Computed values

| Formula | System | Method | Remark | Result |
|---|---|---|---|---|
| InGaZnO₄ in a low-density amorphous state at 5.24 g/cm³ | O atom (bonded to 3 In and 1 Ga; 3.10 Å from the defect) at an O vacancy (charge +2; the missing O was bonded to 2 Ga and 1 Zn; nearest metals Zn at 2.3 Å, Ga at 2.5 Å, Ga at 2.7 Å, In at 3.3 Å and Ga at 3.8 Å) | r²SCAN | such values missed their lab check; a learned potential made the glass; includes a lasting rearrangement of the glass | electric quadrupole coupling constant C_Q of the O-17 nucleus 3.50 MHz; electric-field-gradient (EFG) asymmetry η 0.29 |
| amorphous 1:1:2 indium-gallium-zinc oxide | O atom (bonded to 1 In and 3 Zn; 3.57 Å from the defect) at an O vacancy (charge 0; the missing O was bonded to 1 In, 1 Ga and 2 Zn; nearest metals Ga at 1.7 Å, Zn at 1.7 Å, In at 1.8 Å, Zn at 2.3 Å and In at 3.4 Å) | r²SCAN | such values missed their lab check; a learned potential made the glass | electric quadrupole coupling constant C_Q of the O-17 nucleus 1.60 MHz; electric-field-gradient (EFG) asymmetry η 0.89 |
| amorphous 4:2:3 indium-gallium-zinc oxide | O atom (bonded to 3 In and 1 Zn; 3.08 Å from the defect) at an O vacancy (charge 0; the missing O was bonded to 4 In; nearest metals In at 2.2 Å, In at 2.2 Å, In at 2.4 Å, In at 2.4 Å and In at 3.1 Å) | HSE06 on r²SCAN geometries | such values missed their lab check; a learned potential made the glass; the sign means little, as η is near 1 | electric quadrupole coupling constant C_Q of the O-17 nucleus -1.88 MHz |